[r2SCAN+U] monoclinic Fe₃Si₂O₈ (space group P2₁/c): mean Bader basin volume V_Bader of Fe = 8.6 Å3, mean Bader basin volume V_Bader of Si = 2.8 Å3, mean Bader basin volume V_Bader of O = 13.9 Å3
[r2SCAN+rVV10] tetragonal Bi₅La₈As (space group I-4): mean Bader basin volume V_Bader of La = 26.3 Å3, mean Bader basin volume V_Bader of Bi = 43.3 Å3, mean Bader basin volume V_Bader of As = 35.6 Å3
[r2SCAN+rVV10] triclinic C₂H₆TeSBr₄ (space group P-1): mean Bader basin volume V_Bader of C = 10.9 Å3, mean Bader basin volume V_Bader of H = 6.4 Å3, mean Bader basin volume V_Bader of Te = 20.6 Å3, mean Bader basin volume V_Bader of S = 22.2 Å3, mean Bader basin volume V_Bader of Br = 37.8 Å3
[r2SCAN+rVV10] trigonal Bi₄Mg₂Sr₃Li₂ (space group P-3m1): mean Bader basin volume V_Bader of Li = 4.2 Å3, mean Bader basin volume V_Bader of Sr = 21.7 Å3, mean Bader basin volume V_Bader of Mg = 8.5 Å3, mean Bader basin volume V_Bader of Bi = 60.7 Å3
[r2SCAN meta-GGA] orthorhombic NiTi₄N₂ (space group Cmcm): mean Bader basin volume V_Bader of Ti = 9.9 Å3, mean Bader basin volume V_Bader of Ni = 19.6 Å3, mean Bader basin volume V_Bader of N = 11.6 Å3
[r2SCAN meta-GGA] orthorhombic LuCm₃V₄O₁₆ (space group C222): mean Bader basin volume V_Bader of Lu = 11.8 Å3, mean atomic basin volume of curium from Bader analysis = 16.3 Å3, mean Bader basin volume V_Bader of V = 7.5 Å3, mean Bader basin volume V_Bader of O = 15.1 Å3
[r2SCAN meta-GGA] monoclinic Sc₆TeSe₂S₃ (space group C2/m): mean Bader basin volume V_Bader of Sc = 11.3 Å3, mean Bader basin volume V_Bader of Te = 34.2 Å3, mean Bader basin volume V_Bader of Se = 29.8 Å3, mean Bader basin volume V_Bader of S = 25.3 Å3
[r2SCAN meta-GGA] orthorhombic PdTlLiO₄ (space group Imma): mean Bader basin volume V_Bader of Li = 3.9 Å3, mean Bader basin volume V_Bader of Tl = 16.4 Å3, mean Bader basin volume V_Bader of Pd = 11.0 Å3, mean Bader basin volume V_Bader of O = 15.0 Å3
[r2SCAN meta-GGA] trigonal Ni₂MgCeAs₂ (space group P-3m1): mean Bader basin volume V_Bader of Ce = 20.4 Å3, mean Bader basin volume V_Bader of Mg = 5.3 Å3, mean Bader basin volume V_Bader of Ni = 15.3 Å3, mean Bader basin volume V_Bader of As = 22.4 Å3
[r2SCAN meta-GGA] tetragonal Pd₄Sr₂Ge₃Sb (space group P-4m2): mean Bader basin volume V_Bader of Sr = 18.5 Å3, mean Bader basin volume V_Bader of Pd = 21.9 Å3, mean Bader basin volume V_Bader of Ge = 19.5 Å3, mean Bader basin volume V_Bader of Sb = 24.2 Å3
[r2SCAN meta-GGA] tetragonal Cu₂AsSe₄ (space group P-42m): mean Bader basin volume V_Bader of Cu = 14.6 Å3, mean Bader basin volume V_Bader of As = 18.4 Å3, mean Bader basin volume V_Bader of Se = 27.8 Å3
[r2SCAN meta-GGA] orthorhombic AuAg₂Sr₃ (space group Cmmm): mean Bader basin volume V_Bader of Sr = 20.7 Å3, mean Bader basin volume V_Bader of Ag = 36.2 Å3, mean Bader basin volume V_Bader of Au = 38.4 Å3